{"compound": "Ir(111)-(2×2) with 0.25 ML of O in fcc sites", "system": "surface Ir atom (bonded to H, O and 9 Ir, and to B of the adsorbate; 1.0 Å below the adsorbate-free surface's top heavy atom; one of 2 alike) beside intact adsorbed BH3, adsorbed at a surface density of 0.98 × 10¹⁴ per cm²", "method": "r²SCAN ΔSCF on r²SCAN+rVV10 geometries", "remark": "its lab check passed, but had no case like this; at best metastable, as a reacted form is lower", "E_B(Ir 4f7/2) (E_F = 0, calibrated to one experimental line) [eV]": 61.18, "ΔE_B(Ir 4f7/2) relative to the substrate line [eV]": 0.37, "Ir 4f7/2 CLS in the initial-state approximation, relative to the substrate peak [eV]": 0.18, "final-state contribution to the Ir 4f7/2 core-level shift relative to the substrate peak [eV]": 0.19}